Computed values

compound & symmetry & system & theory & remark & formation energy [eV/atom] \\
\hline
RbInVO4 & Imm2 & - & PBE+U & - & -2.12 \\
NaW2S4 & P2/m & - & DFT (PBE) & - & -0.61 \\
tetragonal Gd$_{8}$BiSb$_{5}$ & I-4, #82 & - & PBE+U & - & -0.99 \\
tetragonal NbW & I4$_{1}$/amd, #141 & - & AM05 & doubtful: it includes the strain energy of another functional's geometry & -0.04 \\
monoclinic ordered PtS$_{0.5}$Se$_{1.5}$ & Pm, #6 & Pm order with 33% unlike pairs & LAK & doubtful: it includes the strain energy of another functional's geometry & -0.42 \\
HfTaC2 & P4/mmm & - & DFT (PBEsol) & - & -0.87 \\
hexagonal ReBC & P6$_{3}$mc, #186 & - & optB86b-vdW & doubtful: it includes the strain energy of another functional's geometry & 0.20 \\
GdGa2AlO6 & Cm & - & DFT (PBEsol) & - & -2.57 \\